Relaxed structures from a DFT study of these cases:
- a 2-atom Bi cluster on bare CoSi2(111), ending in a Si-Co-Si trilayer
- a single Bi adatom on bare CoSi2(111), ending in a Si-Co-Si trilayer
- a 3-atom Bi cluster on bare CoSi2(111), ending in a Si-Co-Si trilayer
- a 4-atom Bi cluster on bare CoSi2(111), ending in a Si-Co-Si trilayer
- a 5-atom Bi cluster on bare CoSi2(111), ending in a Si-Co-Si trilayer
- a 6-atom Bi cluster on bare CoSi2(111), ending in a Si-Co-Si trilayer

They can include metastable forms and reference structures, such as a clean host or a free molecule. Learned potentials proposed many of the starting structures, and made any amorphous part.

A slab (Bi5Co27Si54), relaxed in r2SCAN+rVV10 with the first 27 atoms held:
86
Lattice="11.2586 0 0 -5.6293 9.7502 0 0 0 26.1" pbc="T T F"
Si 0 0 2
Si 3.753 0 2
Si 7.506 0 2
Si -1.876 3.25 2
Si 1.876 3.25 2
Si 5.629 3.25 2
Si -3.753 6.5 2
Si 0 6.5 2
Si 3.753 6.5 2
Co 0 2.167 2.766
Co 3.753 2.167 2.766
Co 7.506 2.167 2.766
Co -1.876 5.417 2.766
Co 1.876 5.417 2.766
Co 5.629 5.417 2.766
Co -3.753 8.667 2.766
Co 0 8.667 2.766
Co 3.753 8.667 2.766
Si 1.876 1.083 3.532
Si 5.629 1.083 3.532
Si 9.382 1.083 3.532
Si 0 4.333 3.532
Si 3.753 4.333 3.532
Si 7.506 4.333 3.532
Si -1.876 7.584 3.532
Si 1.876 7.584 3.532
Si 5.629 7.584 3.532
Si 0.001 2.168 5.032
Si 3.752 2.174 5.033
Si 7.509 2.174 5.033
Si -1.879 5.414 5.022
Si 1.881 5.414 5.022
Si 5.63 5.421 5.03
Si -3.756 8.659 5.028
Si 0.001 8.662 5.037
Si 3.758 8.659 5.028
Co 5.63 1.092 5.846
Co 0.001 4.342 5.828
Co 1.883 1.076 5.854
Co 9.377 1.076 5.855
Co 3.755 4.34 5.857
Co 7.506 4.34 5.857
Co -1.886 7.575 5.853
Co 1.887 7.576 5.853
Co 5.63 7.584 5.869
Si -1.874 3.256 6.635
Si 1.874 3.256 6.634
Si 0 6.497 6.643
Si -1.871 9.743 6.63
Si 1.871 9.743 6.631
Si 5.63 3.262 6.665
Si 3.762 6.494 6.675
Si 7.497 6.494 6.675
Si 5.629 9.747 6.662
Si 1.852 1.095 8.133
Si 5.631 1.104 8.124
Si 9.409 1.095 8.133
Si 0.002 4.322 8.105
Si 3.75 4.335 8.149
Si 7.511 4.334 8.149
Si -1.867 7.555 8.129
Si 1.87 7.555 8.129
Si 5.631 7.582 8.15
Co -1.867 3.246 8.931
Co 1.87 3.246 8.931
Co -1.87 9.748 8.927
Co 1.872 9.748 8.928
Co 0.001 0.009 9
Co 5.631 3.278 8.993
Co 0.001 6.483 8.952
Co 3.765 6.49 9.015
Co 7.497 6.49 9.015
Si 0.001 8.651 9.523
Si 0.001 2.215 9.606
Si 3.707 2.158 9.587
Si 7.554 2.159 9.586
Si -1.838 5.377 9.598
Si 1.84 5.377 9.598
Si 5.63 5.414 9.634
Si -3.729 8.697 9.551
Si 3.731 8.697 9.551
Bi 5.63 2.414 11.578
Bi 5.631 9.386 11.645
Bi -3.392 6.856 11.657
Bi 3.396 6.856 11.658
Bi 5.632 5.16 12.901

A slab (Bi5Co27Si54), relaxed in RPBE with the first 27 atoms held:
86
Lattice="11.2586 0 0 -5.6293 9.7502 0 0 0 26.1" pbc="T T F"
Si 0 0 2
Si 3.753 0 2
Si 7.506 0 2
Si -1.876 3.25 2
Si 1.876 3.25 2
Si 5.629 3.25 2
Si -3.753 6.5 2
Si 0 6.5 2
Si 3.753 6.5 2
Co 0 2.167 2.766
Co 3.753 2.167 2.766
Co 7.506 2.167 2.766
Co -1.876 5.417 2.766
Co 1.876 5.417 2.766
Co 5.629 5.417 2.766
Co -3.753 8.667 2.766
Co 0 8.667 2.766
Co 3.753 8.667 2.766
Si 1.876 1.083 3.532
Si 5.629 1.083 3.532
Si 9.382 1.083 3.532
Si 0 4.333 3.532
Si 3.753 4.333 3.532
Si 7.506 4.333 3.532
Si -1.876 7.584 3.532
Si 1.876 7.584 3.532
Si 5.629 7.584 3.532
Si 0.002 2.169 5.046
Si 1.875 5.414 5.046
Si 3.734 2.177 5.055
Si 7.515 2.179 5.066
Si -1.876 5.417 5.051
Si 5.629 5.414 5.053
Si -3.751 8.668 5.053
Si -0.006 8.653 5.066
Si 3.768 8.658 5.06
Co 1.858 1.08 5.939
Co 5.616 1.091 5.873
Co 9.403 1.078 5.922
Co 0 4.333 5.925
Co 3.747 4.351 5.939
Co 1.891 7.568 5.922
Co 5.648 7.572 5.935
Co 7.508 4.353 5.968
Co -1.892 7.572 5.967
Si 3.748 0.005 6.738
Si 7.496 0.005 6.699
Si -1.87 3.249 6.743
Si 1.873 3.252 6.746
Si 5.623 3.252 6.739
Si 0.004 6.494 6.743
Si -3.746 6.496 6.789
Si 3.758 6.506 6.786
Si 5.627 9.743 6.786
Si 5.602 1.099 8.164
Si 9.368 1.099 8.231
Si 0.033 4.314 8.231
Si 1.856 7.588 8.231
Si 5.668 7.561 8.193
Si 1.87 1.093 8.252
Si 3.741 4.334 8.252
Si 7.505 4.338 8.293
Si -1.881 7.582 8.293
Co 7.438 0.039 9.024
Co 3.777 0.026 9.093
Co 5.619 3.216 9.093
Co -1.854 3.252 9.111
Co 1.875 3.251 9.129
Co 0.009 6.479 9.111
Co 3.82 6.554 9.219
Co 5.617 9.665 9.219
Co 7.422 6.549 9.478
Si -1.86 5.407 9.718
Si 3.592 8.759 9.663
Si 0.017 2.112 9.782
Si 7.467 2.146 9.771
Si 3.772 2.156 9.777
Si 5.582 5.274 9.785
Si 1.932 5.429 9.783
Si -0.001 8.711 9.771
Si -3.653 8.779 9.785
Bi 5.411 7.709 11.44
Bi 9.353 3.065 11.826
Bi 1.563 3.431 11.837
Bi 0.146 6.622 11.826
Bi -2.959 6.044 12.18

A slab (Bi5Co27Si54), relaxed in RPBE with the first 27 atoms held:
86
Lattice="11.2586 0 0 -5.6293 9.7502 0 0 0 26.1" pbc="T T F"
Si 0 0 2
Si 3.753 0 2
Si 7.506 0 2
Si -1.876 3.25 2
Si 1.876 3.25 2
Si 5.629 3.25 2
Si -3.753 6.5 2
Si 0 6.5 2
Si 3.753 6.5 2
Co 0 2.167 2.766
Co 3.753 2.167 2.766
Co 7.506 2.167 2.766
Co -1.876 5.417 2.766
Co 1.876 5.417 2.766
Co 5.629 5.417 2.766
Co -3.753 8.667 2.766
Co 0 8.667 2.766
Co 3.753 8.667 2.766
Si 1.876 1.083 3.532
Si 5.629 1.083 3.532
Si 9.382 1.083 3.532
Si 0 4.333 3.532
Si 3.753 4.333 3.532
Si 7.506 4.333 3.532
Si -1.876 7.584 3.532
Si 1.876 7.584 3.532
Si 5.629 7.584 3.532
Si 0.002 2.168 5.069
Si 3.759 2.165 5.051
Si 7.499 2.165 5.063
Si -1.871 5.425 5.058
Si 1.878 5.423 5.051
Si 5.629 5.417 5.058
Si -3.743 8.667 5.058
Si -0.004 8.665 5.061
Si 3.748 8.662 5.063
Co 1.894 1.077 5.927
Co 5.624 1.076 5.936
Co 9.371 1.077 5.921
Co 3.749 4.331 5.893
Co 7.516 4.337 5.922
Co 0.004 4.352 5.927
Co 1.867 7.583 5.936
Co 5.637 7.591 5.922
Co -1.875 7.584 5.957
Si 5.628 3.249 6.739
Si 1.879 3.252 6.749
Si 3.751 6.5 6.74
Si 0.003 0.011 6.752
Si -1.866 3.247 6.751
Si -3.749 6.503 6.772
Si 0 6.511 6.799
Si -1.867 9.746 6.799
Si 1.867 9.745 6.786
Si 1.896 1.102 8.246
Si 9.36 1.071 8.245
Si 0.026 4.342 8.246
Si 3.764 4.34 8.207
Si 7.49 4.352 8.236
Si 5.637 7.561 8.236
Si 5.628 1.085 8.269
Si -1.875 7.584 8.288
Si 1.876 7.582 8.27
Co -0.005 0.007 9.092
Co -1.873 3.243 9.091
Co 1.893 3.26 9.105
Co 5.634 3.261 9.08
Co 3.764 6.499 9.081
Co 3.765 -0.001 9.201
Co 0.005 6.512 9.202
Co 7.498 6.496 9.167
Co 1.849 9.735 9.179
Si 0.016 2.176 9.732
Si 3.769 2.231 9.788
Si 7.493 2.22 9.796
Si -1.894 5.369 9.763
Si 1.94 5.399 9.789
Si 5.586 5.392 9.793
Si 3.792 8.63 9.797
Si -3.804 8.676 9.763
Si -0.001 8.667 9.856
Bi 8.206 0.406 11.836
Bi 3.266 0.14 11.905
Bi -0.124 6.011 11.906
Bi -3.474 6.661 11.873
Bi 0.21 8.79 13.269

A slab (Bi6Co27Si54), relaxed in r2SCAN+rVV10 with the first 27 atoms held:
87
Lattice="11.2586 0 0 -5.6293 9.7502 0 0 0 26.1" pbc="T T F"
Si 0 0 2
Si 3.753 0 2
Si 7.506 0 2
Si -1.876 3.25 2
Si 1.876 3.25 2
Si 5.629 3.25 2
Si -3.753 6.5 2
Si 0 6.5 2
Si 3.753 6.5 2
Co 0 2.167 2.766
Co 3.753 2.167 2.766
Co 7.506 2.167 2.766
Co -1.876 5.417 2.766
Co 1.876 5.417 2.766
Co 5.629 5.417 2.766
Co -3.753 8.667 2.766
Co 0 8.667 2.766
Co 3.753 8.667 2.766
Si 1.876 1.083 3.532
Si 5.629 1.083 3.532
Si 9.382 1.083 3.532
Si 0 4.333 3.532
Si 3.753 4.333 3.532
Si 7.506 4.333 3.532
Si -1.876 7.584 3.532
Si 1.876 7.584 3.532
Si 5.629 7.584 3.532
Si -0.011 2.174 5.044
Si 3.757 2.175 5.043
Si 7.509 2.165 5.035
Si -1.872 5.414 5.036
Si 1.883 5.422 5.037
Si 5.626 5.411 5.037
Si -3.759 8.655 5.044
Si 0.021 8.654 5.041
Si 3.75 8.655 5.039
Co 1.872 1.086 5.834
Co 9.368 1.079 5.835
Co -0.001 4.348 5.843
Co 7.51 4.333 5.826
Co 5.623 7.565 5.847
Co 5.64 1.077 5.858
Co 3.754 4.341 5.853
Co -1.862 7.577 5.858
Co 1.881 7.579 5.877
Si 3.744 0.006 6.526
Si -1.875 3.247 6.606
Si 1.867 3.256 6.624
Si 5.628 3.259 6.596
Si 7.503 6.499 6.601
Si 5.616 9.747 6.608
Si 0.013 6.5 6.675
Si 3.748 6.5 6.673
Si 1.883 9.741 6.664
Si 1.841 1.099 8.123
Si 5.679 1.089 8.137
Si 9.367 1.062 8.118
Si 3.738 4.322 8.139
Si 7.535 4.327 8.092
Si -0.005 4.356 8.124
Si -1.85 7.546 8.137
Si 5.631 7.575 8.135
Si 1.877 7.577 8.169
Co 3.745 0.007 8.782
Co -1.855 3.236 8.908
Co 5.647 3.247 8.893
Co 1.815 3.26 8.934
Co -3.724 6.501 8.906
Co 5.596 9.742 8.892
Co 3.747 6.505 9.033
Co 1.904 9.73 9.039
Co 0.03 6.486 9.064
Si 7.537 2.234 9.547
Si 5.705 5.396 9.499
Si -0.059 8.711 9.535
Si -0.036 2.15 9.622
Si 3.771 2.151 9.557
Si -1.914 5.354 9.566
Si 1.893 5.384 9.614
Si -3.74 8.674 9.576
Si 3.783 8.665 9.631
Bi -5.383 9.714 11.544
Bi 6.907 0.273 11.629
Bi 2.211 3.029 11.573
Bi -0.618 6.996 11.635
Bi 3.957 5.858 11.661
Bi 1.956 7.524 13.167

A slab (Bi6Co27Si54), relaxed in r2SCAN+rVV10 with the first 27 atoms held:
87
Lattice="11.2586 0 0 -5.6293 9.7502 0 0 0 26.1" pbc="T T F"
Si 0 0 2
Si 3.753 0 2
Si 7.506 0 2
Si -1.876 3.25 2
Si 1.876 3.25 2
Si 5.629 3.25 2
Si -3.753 6.5 2
Si 0 6.5 2
Si 3.753 6.5 2
Co 0 2.167 2.766
Co 3.753 2.167 2.766
Co 7.506 2.167 2.766
Co -1.876 5.417 2.766
Co 1.876 5.417 2.766
Co 5.629 5.417 2.766
Co -3.753 8.667 2.766
Co 0 8.667 2.766
Co 3.753 8.667 2.766
Si 1.876 1.083 3.532
Si 5.629 1.083 3.532
Si 9.382 1.083 3.532
Si 0 4.333 3.532
Si 3.753 4.333 3.532
Si 7.506 4.333 3.532
Si -1.876 7.584 3.532
Si 1.876 7.584 3.532
Si 5.629 7.584 3.532
Si -0.015 2.158 5.031
Si 3.767 2.158 5.031
Si 7.506 2.158 5.024
Si -1.89 5.425 5.024
Si 1.876 5.433 5.031
Si 5.643 5.424 5.025
Si -3.753 8.652 5.025
Si 0.008 8.671 5.024
Si 3.745 8.671 5.024
Co -0.012 4.34 5.85
Co 7.506 4.326 5.846
Co -1.87 7.587 5.846
Co 5.623 7.587 5.846
Co 1.876 1.07 5.85
Co 5.634 1.081 5.862
Co 9.377 1.08 5.863
Co 3.764 4.34 5.85
Co 1.876 7.59 5.863
Si 1.876 3.25 6.499
Si -3.753 6.5 6.639
Si 7.506 0 6.687
Si 5.64 3.246 6.659
Si 9.372 3.246 6.659
Si -0.001 6.511 6.659
Si 3.754 6.511 6.659
Si -1.868 9.743 6.659
Si 5.621 9.744 6.659
Si 1.876 1.022 8.113
Si 5.613 1.093 8.143
Si 9.398 1.093 8.144
Si 7.506 4.311 8.116
Si -0.053 4.364 8.112
Si 3.806 4.364 8.113
Si -1.858 7.594 8.116
Si 1.876 7.565 8.144
Si 5.61 7.595 8.117
Co 1.877 3.25 8.745
Co -3.753 6.5 8.924
Co 7.505 0 9
Co 5.648 3.257 9.008
Co 9.364 3.258 9.008
Co -0.016 6.512 9.008
Co 3.768 6.513 9.008
Co -1.873 9.73 9.008
Co 5.626 9.731 9.008
Si 7.506 2.126 9.602
Si 0.066 2.205 9.556
Si 3.687 2.204 9.557
Si 1.877 5.34 9.556
Si -1.931 5.448 9.594
Si 5.683 5.447 9.594
Si -3.752 8.605 9.594
Si 0.036 8.687 9.602
Si 3.717 8.688 9.603
Bi 0.258 0.268 11.625
Bi 3.497 0.268 11.625
Bi -1.514 3.338 11.625
Bi 5.27 3.338 11.625
Bi 0.105 6.143 11.625
Bi 3.65 6.143 11.625

A slab (Bi6Co27Si54), relaxed in r2SCAN+rVV10 with the first 27 atoms held:
87
Lattice="11.2586 0 0 -5.6293 9.7502 0 0 0 26.1" pbc="T T F"
Si 0 0 2
Si 3.753 0 2
Si 7.506 0 2
Si -1.876 3.25 2
Si 1.876 3.25 2
Si 5.629 3.25 2
Si -3.753 6.5 2
Si 0 6.5 2
Si 3.753 6.5 2
Co 0 2.167 2.766
Co 3.753 2.167 2.766
Co 7.506 2.167 2.766
Co -1.876 5.417 2.766
Co 1.876 5.417 2.766
Co 5.629 5.417 2.766
Co -3.753 8.667 2.766
Co 0 8.667 2.766
Co 3.753 8.667 2.766
Si 1.876 1.083 3.532
Si 5.629 1.083 3.532
Si 9.382 1.083 3.532
Si 0 4.333 3.532
Si 3.753 4.333 3.532
Si 7.506 4.333 3.532
Si -1.876 7.584 3.532
Si 1.876 7.584 3.532
Si 5.629 7.584 3.532
Si -0.018 2.179 5.029
Si 3.751 2.181 5.034
Si 7.508 2.174 5.02
Si -1.881 5.414 5.023
Si 1.873 5.426 5.025
Si 5.622 5.416 5.023
Si -3.767 8.659 5.036
Si 0.017 8.66 5.032
Si 3.745 8.666 5.026
Co 1.865 1.088 5.843
Co 9.366 1.083 5.84
Co -0.004 4.348 5.845
Co 7.504 4.335 5.826
Co 5.638 1.081 5.856
Co 3.749 4.346 5.862
Co -1.863 7.579 5.857
Co 1.883 7.581 5.885
Co 5.617 7.569 5.859
Si 3.748 0.004 6.527
Si -1.873 3.248 6.631
Si 1.869 3.255 6.644
Si 5.631 3.26 6.621
Si -3.752 6.497 6.62
Si 5.613 9.746 6.639
Si 0.017 6.498 6.685
Si 3.752 6.498 6.699
Si 1.885 9.743 6.677
Si 1.824 1.101 8.126
Si 5.667 1.108 8.131
Si 9.354 1.077 8.117
Si 3.733 4.328 8.145
Si 7.522 4.336 8.089
Si -0.016 4.362 8.118
Si -1.861 7.55 8.134
Si 5.625 7.582 8.14
Si 1.871 7.586 8.171
Co 3.741 0.013 8.771
Co 11.203 0 8.928
Co -1.861 3.247 8.929
Co 1.802 3.264 8.945
Co 5.643 3.255 8.91
Co -3.726 6.509 8.916
Co 3.744 6.513 9.05
Co 1.893 9.747 9.045
Co 0.026 6.485 9.07
Si 5.715 5.399 9.541
Si -0.06 8.71 9.517
Si -0.046 2.16 9.649
Si 3.772 2.153 9.563
Si 7.538 2.243 9.566
Si -1.917 5.36 9.577
Si 1.892 5.384 9.634
Si -3.733 8.676 9.587
Si 3.764 8.666 9.63
Bi 6.834 0.294 11.626
Bi 2.165 2.956 11.578
Bi -5.315 9.728 11.566
Bi 3.918 5.832 11.67
Bi -0.563 7.007 11.651
Bi 2.014 7.598 13.178

A slab (Bi6Co27Si54), relaxed in RPBE with the first 27 atoms held:
87
Lattice="11.2586 0 0 -5.6293 9.7502 0 0 0 26.1" pbc="T T F"
Si 0 0 2
Si 3.753 0 2
Si 7.506 0 2
Si -1.876 3.25 2
Si 1.876 3.25 2
Si 5.629 3.25 2
Si -3.753 6.5 2
Si 0 6.5 2
Si 3.753 6.5 2
Co 0 2.167 2.766
Co 3.753 2.167 2.766
Co 7.506 2.167 2.766
Co -1.876 5.417 2.766
Co 1.876 5.417 2.766
Co 5.629 5.417 2.766
Co -3.753 8.667 2.766
Co 0 8.667 2.766
Co 3.753 8.667 2.766
Si 1.876 1.083 3.532
Si 5.629 1.083 3.532
Si 9.382 1.083 3.532
Si 0 4.333 3.532
Si 3.753 4.333 3.532
Si 7.506 4.333 3.532
Si -1.876 7.584 3.532
Si 1.876 7.584 3.532
Si 5.629 7.584 3.532
Si -0.004 2.164 5.066
Si 3.756 2.165 5.066
Si 7.506 2.156 5.058
Si -1.893 5.426 5.054
Si 1.876 5.421 5.066
Si 5.646 5.426 5.054
Si -3.753 8.648 5.054
Si 0.009 8.672 5.058
Si 3.743 8.672 5.058
Co 1.876 1.059 5.912
Co 5.631 1.082 5.942
Co 9.38 1.082 5.942
Co -0.021 4.345 5.912
Co 3.773 4.345 5.912
Co 7.506 4.319 5.921
Co -1.864 7.591 5.921
Co 1.876 7.586 5.942
Co 5.616 7.591 5.921
Si 1.876 3.25 6.67
Si -3.753 6.5 6.738
Si 3.756 0 6.773
Si 7.506 0 6.802
Si 11.255 0 6.773
Si 5.631 3.247 6.772
Si 9.38 3.247 6.772
Si 0.002 6.503 6.772
Si 3.751 6.503 6.772
Si 1.876 1.042 8.223
Si 7.506 4.301 8.234
Si -0.036 4.354 8.223
Si 3.788 4.354 8.223
Si -1.849 7.6 8.234
Si 5.601 7.599 8.234
Si 5.603 1.099 8.27
Si 9.409 1.098 8.27
Si 1.876 7.553 8.27
Co 1.876 3.25 8.955
Co 7.506 0 9.147
Co -3.753 6.5 9.055
Co 5.637 3.255 9.182
Co 9.374 3.254 9.182
Co -0.008 6.505 9.182
Co 3.761 6.505 9.182
Co -1.876 9.741 9.182
Co 5.629 9.741 9.182
Si 7.506 2.126 9.813
Si 0.085 2.216 9.817
Si 3.668 2.216 9.817
Si 1.876 5.319 9.817
Si -1.934 5.45 9.784
Si 5.687 5.45 9.784
Si -3.753 8.6 9.784
Si 0.035 8.687 9.813
Si 3.718 8.687 9.813
Bi 0.217 0.187 11.876
Bi 3.535 0.187 11.876
Bi -1.606 3.345 11.876
Bi 5.359 3.345 11.876
Bi 0.053 6.218 11.876
Bi 3.7 6.218 11.876

A slab (Bi6Co27Si54), relaxed in RPBE with the first 27 atoms held:
87
Lattice="11.2586 0 0 -5.6293 9.7502 0 0 0 26.1" pbc="T T F"
Si 0 0 2
Si 3.753 0 2
Si 7.506 0 2
Si -1.876 3.25 2
Si 1.876 3.25 2
Si 5.629 3.25 2
Si -3.753 6.5 2
Si 0 6.5 2
Si 3.753 6.5 2
Co 0 2.167 2.766
Co 3.753 2.167 2.766
Co 7.506 2.167 2.766
Co -1.876 5.417 2.766
Co 1.876 5.417 2.766
Co 5.629 5.417 2.766
Co -3.753 8.667 2.766
Co 0 8.667 2.766
Co 3.753 8.667 2.766
Si 1.876 1.083 3.532
Si 5.629 1.083 3.532
Si 9.382 1.083 3.532
Si 0 4.333 3.532
Si 3.753 4.333 3.532
Si 7.506 4.333 3.532
Si -1.876 7.584 3.532
Si 1.876 7.584 3.532
Si 5.629 7.584 3.532
Si 7.516 2.173 5.048
Si -1.877 5.407 5.05
Si -0.021 2.18 5.06
Si 3.752 2.181 5.072
Si 1.878 5.426 5.057
Si 5.622 5.415 5.054
Si -3.765 8.655 5.073
Si 0.024 8.656 5.065
Si 3.748 8.661 5.058
Co 1.855 1.092 5.915
Co 5.65 1.082 5.923
Co 9.368 1.075 5.915
Co 3.746 4.349 5.945
Co 7.507 4.334 5.894
Co 0.003 4.351 5.918
Co -1.856 7.569 5.923
Co 5.614 7.567 5.938
Co 1.89 7.578 5.97
Si 3.746 0.005 6.624
Si -1.869 3.246 6.738
Si 5.631 3.261 6.738
Si -3.751 6.497 6.734
Si 1.869 3.256 6.767
Si 0.022 6.499 6.801
Si 3.756 6.495 6.829
Si 1.886 9.74 6.795
Si 5.613 9.741 6.759
Si 1.822 1.101 8.248
Si 5.672 1.102 8.239
Si 9.355 1.069 8.239
Si 7.527 4.334 8.2
Si -0.01 4.367 8.233
Si -1.849 7.546 8.24
Si 3.733 4.324 8.282
Si 1.872 7.584 8.307
Si 5.632 7.58 8.268
Co 3.741 0.01 8.901
Co -1.848 3.241 9.078
Co 5.645 3.248 9.072
Co 1.798 3.261 9.121
Co -3.716 6.513 9.073
Co 5.578 9.747 9.102
Co 3.751 6.511 9.232
Co 1.89 9.744 9.227
Co 0.03 6.484 9.256
Si 5.731 5.393 9.743
Si -0.078 8.718 9.729
Si 3.776 2.136 9.767
Si 7.543 2.252 9.765
Si -1.923 5.352 9.778
Si -3.715 8.678 9.8
Si -0.05 2.154 9.872
Si 1.898 5.381 9.87
Si 3.765 8.668 9.858
Bi 2.161 2.947 11.814
Bi -5.325 9.706 11.809
Bi 6.818 0.33 11.868
Bi 3.95 5.86 11.925
Bi -0.628 7.015 11.89
Bi 1.974 7.599 13.476
